With r2SCAN+rVV10, we obtain for TeO$_{2}$(100) deposited on MgSe(100) a work per unit area to separate the interface into two free surfaces of 0.363 J/m2, a shortest interatomic distance across the interface of 1.97 Å and an interface dipole barrier of -0.869 eV.
With r²SCAN, we obtain for ZrSi2 in Cmcm a bulk modulus B$_{0}$ of 130 GPa.
Calculations on Sr$_{3}$P$_{4}$(110) deposited on BaWO$_{4}$(001) with r2SCAN+rVV10 yield a work per unit area to separate the interface into two free surfaces of 0.761 J/m2, a shortest interatomic distance across the interface of 2.49 Å and an interface dipole barrier of 0.221 eV.
Calculations on the SiGe (Ge content 90.625%)–ZnS$_{0.625}$Se$_{0.1875}$Te$_{0.1875}$ heterointerface, pseudomorphic on GaAs(110) with HSE06+SOC (remark: this method failed a lab check: barrier for electrons) yield an electron barrier from Si$_{0.09375}$Ge$_{0.90625}$ into ZnS$_{0.625}$Se$_{0.1875}$Te$_{0.1875}$ of 0.0237 eV.
With r²SCAN, we obtain for the Lu$_{3}$Ti/amorphous Al$_{2}$O$_{3}$ interface (remark: a learned potential made the glass; this method failed a lab check: effective work function on HfO₂) a metal gate effective work function of 3.37 eV.
With r2SCAN+rVV10, we obtain for Rb$_{2}$S$_{3}$(110) deposited on BaS(100) a work per unit area to separate the interface into two free surfaces of 0.267 J/m2, a shortest interatomic distance across the interface of 3.24 Å and an interface dipole barrier of -0.0310 eV.
Calculations on Rb$_{2}$O(111) deposited on hexagonal MoTe$_{2}$(0001) with r2SCAN+rVV10 yield a work per unit area to separate the interface into two free surfaces of 0.340 J/m2, a shortest interatomic distance across the interface of 3.59 Å and an interface dipole barrier of -2.55 eV.
Calculations on the Rh(111)/bixbyite-structured Y$_{2}$O$_{3}$(110) interface with r2SCAN+rVV10 (remark: this method failed a lab check: a work of adhesion's change between two substrates) yield a reversible work per unit area to separate the interface into two free surfaces of 1.98 J/m2, a work of adhesion (limited to the metal's work of cohesion) of 1.98 J/m2 and a contact angle θ of 105 deg.
With r2SCAN with HSE06 band edges, we obtain for TaGe$_{2}$ on Si(110) an electron injection barrier of 0.530 eV and a hole injection barrier of 0.589 eV.
Calculations on the Sb(0001)/rock salt-structured HfC(110) interface with r2SCAN+rVV10 yield an interfacial distance of 1.65 Å.
Calculations on AlSb(110) deposited on ScPtSb(110) with r2SCAN+rVV10 yield a work per unit area to separate the interface into two free surfaces of 1.83 J/m2, a shortest interatomic distance across the interface of 2.70 Å and an interface dipole barrier of -0.0180 eV.
Calculations on Cr3Ge on SiGe(110) with r2SCAN with HSE06 band edges yield an electron injection barrier of 0.690 eV and a hole injection barrier of 0.345 eV.
Calculations on ordered Zr$_{0.625}$Ti$_{0.375}$N in R-3m with r²SCAN yield a shear modulus of 161 GPa and a Young modulus of 403 GPa.
With r2SCAN+rVV10, we obtain for B$_{6}$O(10-11) deposited on RuGa$_{2}$(111) a work per unit area to separate the interface into two free surfaces of 2.80 J/m2, a shortest interatomic distance across the interface of 2.02 Å and an interface dipole barrier of 0.846 eV.
With r2SCAN+rVV10, we obtain for Ca$_{2}$Si(011) deposited on Xe(110) a work per unit area to separate the interface into two free surfaces of 0.130 J/m2, a shortest interatomic distance across the interface of 3.49 Å and an interface dipole barrier of 0.511 eV.
With r²SCAN, we obtain for ordered Cd$_{0.25}$Zn$_{0.75}$Se in P-43m a net magnetic moment μ of 0.00 μB per atom.